Simulation summary

BaSrTi2O6 (Fm-3m) was studied in GGA-PBEsol, where its theoretical density equals 5.646 g/cm^3, its ⟨dNN⟩ equals 2.135 angstrom, its lattice parameter along the a axis equals 7.885 angstrom and its average distance between Ti and its 6 nearest neighbours equals 1.971 angstrom.

Ba2Mg3Hf2Co2 (P2/m) was studied in GGA-PBE, where its theoretical density equals 6.024 g/cm^3, its ⟨dNN⟩ equals 2.825 angstrom, its lattice parameter along the a axis equals 8.191 angstrom, its cell length b equals 3.703 angstrom, its lattice parameter c equals 8.248 angstrom and its conventional unit-cell parameter β equals 115.0 degrees.

ordered Hf0.5Zr0.5N (P4/mmm) was studied in r²SCAN, where its theoretical density equals 10.50 g/cm^3, its ⟨dNN⟩ equals 2.275 angstrom, its average distance between Zr and its 6 nearest neighbours equals 2.275 angstrom and its average distance between Hf and its 6 nearest neighbours equals 2.275 angstrom.

Within GGA-PBE, MgZnRh4O8 (F-43m) is found to have a theoretical density of 6.525 g/cm^3, a ⟨dNN⟩ of 2.038 angstrom, a lattice parameter along the a axis of 8.620 angstrom, an average distance between Mg and its 4 nearest neighbours of 2.024 angstrom and an average distance between Zn and its 4 nearest neighbours of 2.029 angstrom.

HfTi3S2O6 (C2/m) was studied in GGA-PBE, where its theoretical density equals 5.118 g/cm^3, its ⟨dNN⟩ equals 2.042 angstrom, its lattice parameter along the a axis equals 7.710 angstrom, its cell length b equals 6.564 angstrom, its lattice parameter c equals 6.183 angstrom and its conventional unit-cell parameter β equals 90.22 degrees.

alpha-CsPbI3 (Pm-3m) was studied in r²SCAN, where its theoretical density equals 4.676 g/cm^3, its ⟨dNN⟩ equals 3.438 angstrom, its lattice parameter along the a axis equals 6.349 angstrom and its average distance between I and its 2 nearest neighbours equals 3.175 angstrom. Measurements on it find a = 6.289 Å (cubic perovskite).

LaYN2 (P4/mmm) was studied in GGA-PBE, where its theoretical density equals 6.320 g/cm^3, its ⟨dNN⟩ equals 2.561 angstrom, its average distance between La and its 6 nearest neighbours equals 2.561 angstrom and its average distance between Y and its 6 nearest neighbours equals 2.561 angstrom.

La3ScGa2Te9 (P31m) was studied in PBE+D3(BJ), where its theoretical density equals 5.419 g/cm^3, its ⟨dNN⟩ equals 2.837 angstrom, its lattice parameter along the a axis equals 7.736 angstrom, its lattice parameter c equals 10.34 angstrom, its average distance between Sc and its 4 nearest neighbours equals 2.844 angstrom and its average distance between Ga and its 4 nearest neighbours equals 2.690 angstrom.

Within GGA-PBEsol, scheelite-type LuVO4 is found to have a theoretical density of 7.139 g/cm^3, a ⟨dNN⟩ of 1.822 angstrom, a lattice parameter along the a axis of 4.962 angstrom, a lattice parameter c of 10.95 angstrom and an average distance between Lu and its 8 nearest neighbours of 2.310 angstrom. When LuVO4 (zircon-type, I41/amd) is measured, the density is 6.266 g/cm³ (single crystal, 296 K, X-ray density, single-crystal X-ray diffraction).

Within GGA-PBEsol, AuCo3Sn4 (P2/m) is found to have a theoretical density of 9.930 g/cm^3, a ⟨dNN⟩ of 2.544 angstrom, a lattice parameter along the a axis of 5.225 angstrom, a cell length b of 3.910 angstrom, a lattice parameter c of 6.948 angstrom and a conventional unit-cell parameter β of 90.92 degrees.

Within GGA-PBE, Al3GaP2N2 (Cmc2_1) is found to have a theoretical density of 3.272 g/cm^3, a ⟨dNN⟩ of 2.049 angstrom, a lattice parameter along the a axis of 7.048 angstrom, a cell length b of 12.18 angstrom, a lattice parameter c of 5.690 angstrom and an average distance between N and its 4 nearest neighbours of 1.979 angstrom.

Mg2SnZnO4 (Cmmm) was studied in r²SCAN, where its theoretical density equals 5.402 g/cm^3, its ⟨dNN⟩ equals 2.186 angstrom, its lattice parameter along the a axis equals 6.414 angstrom, its cell length b equals 9.060 angstrom, its lattice parameter c equals 3.139 angstrom and its average distance between Mg and its 6 nearest neighbours equals 2.255 angstrom.